{"compound": "Ba4I5Sb", "space_group": "C2/m", "system": "(010) face, 10.1 Å thick film", "method": "r²SCAN", "ionization energy [eV]": 3.77}
{"compound": "Cs2IrFCl5", "space_group": "I4mm", "system": "(100) surface, 14.2 Å film", "method": "HSE03", "largest spin moment on one atom [μB]": 0.586}
{"compound": "Hf5AlPb2", "space_group": "I4/mcm", "system": "(101) surface, 9.8 Å film", "method": "HSE03", "density of states within about 0.2 eV of the Fermi level [states/eV per atom]": 0.778}
{"compound": "CoPt3Ni2 intermetallic", "space_group": "Cmmm", "system": "(010) face, 11.4 Å thick film", "method": "WC", "remark": "doubtful: it includes the strain energy of another functional's geometry", "surface energy [J/m2]": 2.66}
{"compound": "Mn3Fe2Ge3 (manganese iron germanide)", "space_group": "P63/mcm", "method": "MS-B86bl", "density of states within about 0.4 eV of the Fermi level [states/eV per atom]": 0.513, "spin polarisation near the Fermi level [%]": -31.04, "largest spin moment on one atom [μB]": 3.426}
{"compound": "spinel FeLu2S4", "method": "OFR2", "density of states within about 0.4 eV of the Fermi level [states/eV per atom]": 0.390, "spin polarisation near the Fermi level [%]": -98.47, "largest spin moment on one atom [μB]": 3.306}
{"compound": "BaNi2Sn2O7 (barium nickel tin oxide)", "space_group": "I4/mmm", "system": "N_O (6-fold site), substituted fraction x = 1/14", "method": "r²SCAN", "remark": "not the ground state", "lattice constant a [Å]": 4.156, "lattice constant c [Å]": 16.99, "mean distance from the doped site to its 2 nearest neighbours [Å]": 1.991, "change in volume per atom [%]": 0.262}
{"compound": "BaAuGa2 intermetallic", "space_group": "Cmcm", "system": "(001) face, 14.4 Å thick film", "method": "PBEsol", "density of states within about 0.2 eV of the Fermi level [states/eV per atom]": 0.561}
{"compound": "Hg2STe2Zn", "space_group": "P3m1", "system": "(11-20) face, 6.5 Å thick film", "method": "PBEsol", "surface energy [J/m2]": 0.23}
{"compound": "WMo4Ni intermetallic", "space_group": "P-1", "method": "SevenNet-l3i5 (machine-learned potential)", "bulk modulus [GPa]": 243}
{"compound": "Ti4Ir3 intermetallic", "space_group": "P-1", "system": "(010) face, 11.5 Å thick film", "method": "HSE06", "remark": "doubtful: it includes the strain energy of another functional's geometry", "surface energy [J/m2]": 2.12}
{"compound": "Y4Hf2As5P", "space_group": "Cm", "method": "r²SCAN", "density of states within about 0.4 eV of the Fermi level [states/eV per atom]": 0.262, "energy of mixing from Y2HfP3 and Y2HfAs3 in the P-3m1 structure [meV/atom]": -0.282}